Q: What does r2SCAN give for hexagonal V2N?
A: The average on-site force constant of V is 262 N/m and the average on-site force constant of N is 304 N/m.

Task: estimate the r2SCAN result for hexagonal Y3WO6(BO3) in P63.
Answer: average on-site force constant of Y 211 N/m, average on-site force constant of W 690 N/m, average on-site force constant of B 654 N/m and average on-site force constant of O 260 N/m

Task: estimate the r2SCAN result for orthorhombic Cr2NiB2 in Immm.
Answer: average on-site force constant of Cr 227 N/m, average on-site force constant of Ni 227 N/m and average on-site force constant of B 228 N/m

Task: estimate the r2SCAN result for monoclinic Ca2YNbO6 in P21/c.
Answer: average on-site force constant of Ca 119 N/m, average on-site force constant of Y 256 N/m, average on-site force constant of Nb 438 N/m and average on-site force constant of O 175 N/m

Task: estimate the r²SCAN+rVV10 result for monoclinic Pb2PdCl6 in P21/c.
Answer: average on-site force constant of Pb 53 N/m, average on-site force constant of Pd 221 N/m and average on-site force constant of Cl 70 N/m

Q: What does r²SCAN+rVV10 give for tetragonal Al2TeSe2 in I41md?
A: The average on-site force constant of Al is 162 N/m, the average on-site force constant of Te is 98 N/m and the average on-site force constant of Se is 146 N/m.

Task: estimate the r2SCAN result for Sr2TmSbO6 in P21/c.
Answer: average on-site force constant of Sr 105 N/m, average on-site force constant of Tm 289 N/m, average on-site force constant of Sb 602 N/m and average on-site force constant of O 190 N/m

Task: estimate the r²SCAN+rVV10 result for orthorhombic InSbSe3 in Pnma.
Answer: average on-site force constant of In 108 N/m, average on-site force constant of Sb 99 N/m and average on-site force constant of Se 96 N/m

Task: estimate the r2SCAN result for tetragonal ZnIn2SnP4 in I-42m.
Answer: average on-site force constant of Zn 99 N/m, average on-site force constant of In 147 N/m, average on-site force constant of Sn 182 N/m and average on-site force constant of P 168 N/m

Q: What does r²SCAN+U+rVV10 give for Rb3MnCl5 in I4/mcm?
A: The average on-site force constant of Rb is 29 N/m, the average on-site force constant of Mn is 142 N/m and the average on-site force constant of Cl is 52 N/m.

Task: estimate the r2SCAN result for CsAs4F13 in I-4.
Answer: average on-site force constant of Cs 32 N/m, average on-site force constant of As 422 N/m and average on-site force constant of F 139 N/m

Q: What does r2SCAN give for L21 Co2VGa?
A: The average on-site force constant of Co is 157 N/m, the average on-site force constant of V is 182 N/m and the average on-site force constant of Ga is 182 N/m.

Task: estimate the r2SCAN result for tetragonal YBi2O4I in P4/mmm.
Answer: average on-site force constant of Y 176 N/m, average on-site force constant of Bi 205 N/m, average on-site force constant of O 147 N/m and average on-site force constant of I 43 N/m

Task: estimate the r2SCAN result for CaCu2F9 in P321.
Answer: average on-site force constant of Ca 120 N/m, average on-site force constant of Cu 439 N/m and average on-site force constant of F 112 N/m

Task: estimate the r2SCAN result for cubic Th3P4 in I-43d.
Answer: average on-site force constant of Th 150 N/m and average on-site force constant of P 111 N/m

Task: estimate the r²SCAN+U result for rhombohedral In3CrO6 in R-3.
Answer: average on-site force constant of In 262 N/m, average on-site force constant of Cr 365 N/m and average on-site force constant of O 200 N/m

Task: estimate the r²SCAN+rVV10 result for hexagonal Er5Sb3 in P63/mcm.
Answer: average on-site force constant of Er 104 N/m and average on-site force constant of Sb 120 N/m

Q: What does r²SCAN+rVV10 give for tetragonal BaCaTe4 in P4/nbm?
A: The average on-site force constant of Ba is 64 N/m, the average on-site force constant of Ca is 53 N/m and the average on-site force constant of Te is 78 N/m.

Task: estimate the r²SCAN+rVV10 result for InPSe2S2 in P1.
Answer: average on-site force constant of In 142 N/m, average on-site force constant of P 327 N/m, average on-site force constant of Se 132 N/m and average on-site force constant of S 151 N/m

Q: What does r²SCAN+rVV10 give for triclinic C12H10Cl2HgN2O4 in P-1?
A: The average on-site force constant of N is 629 N/m, the average on-site force constant of H is 225 N/m, the average on-site force constant of Hg is 91 N/m, the average on-site force constant of C is 819 N/m, the average on-site force constant of O is 490 N/m and the average on-site force constant of Cl is 51 N/m.

Q: What does r2SCAN give for Sr2ScAlO5 in Cmc21?
A: The average on-site force constant of Sr is 135 N/m, the average on-site force constant of Sc is 278 N/m, the average on-site force constant of Al is 404 N/m and the average on-site force constant of O is 186 N/m.

Q: What does r2SCAN give for triclinic Ba2Zn7F18 in P-1?
A: The average on-site force constant of Ba is 79 N/m, the average on-site force constant of Zn is 185 N/m and the average on-site force constant of F is 102 N/m.

Task: estimate the r2SCAN result for monoclinic KNO2 in P21/c.
Answer: average on-site force constant of K 38 N/m, average on-site force constant of N 586 N/m and average on-site force constant of O 335 N/m

Task: estimate the r²SCAN+rVV10 result for orthorhombic Sr3TaP3O in Pnma.
Answer: average on-site force constant of Sr 85 N/m, average on-site force constant of Ta 447 N/m, average on-site force constant of P 133 N/m and average on-site force constant of O 207 N/m

Task: estimate the r2SCAN result for tetragonal BaPb2IF5 in P4/nmm.
Answer: average on-site force constant of Ba 83 N/m, average on-site force constant of Pb 114 N/m, average on-site force constant of I 30 N/m and average on-site force constant of F 64 N/m

Q: What does r²SCAN+rVV10 give for tetragonal Ag2MnSnTe4 in I-42m?
A: The average on-site force constant of Ag is 55 N/m, the average on-site force constant of Mn is 82 N/m, the average on-site force constant of Sn is 139 N/m and the average on-site force constant of Te is 104 N/m.

Task: estimate the r2SCAN result for Cu2O3 in Ia-3.
Answer: average on-site force constant of Cu 273 N/m and average on-site force constant of O 180 N/m

Q: What does r²SCAN+U give for CaMn7O12 in Im-3?
A: The average on-site force constant of Ca is 71 N/m, the average on-site force constant of Mn is 307 N/m and the average on-site force constant of O is 166 N/m.

Q: What does r2SCAN give for rhombohedral CuInAl4S8 in R3m?
A: The average on-site force constant of Cu is 68 N/m, the average on-site force constant of In is 167 N/m, the average on-site force constant of Al is 141 N/m and the average on-site force constant of S is 153 N/m.

Task: estimate the r²SCAN+rVV10 result for C10H12FeN6O2PdS4 in P-1.
Answer: average on-site force constant of S 237 N/m

Q: What does r2SCAN give for orthorhombic Cs2ZnH4 in Pnma?
A: The average on-site force constant of Cs is 26 N/m, the average on-site force constant of Zn is 166 N/m and the average on-site force constant of H is 56 N/m.

Q: What does r²SCAN+rVV10 give for Sr2CaMgSe4 in P2/m?
A: The average on-site force constant of Sr is 87 N/m, the average on-site force constant of Ca is 86 N/m, the average on-site force constant of Mg is 38 N/m and the average on-site force constant of Se is 82 N/m.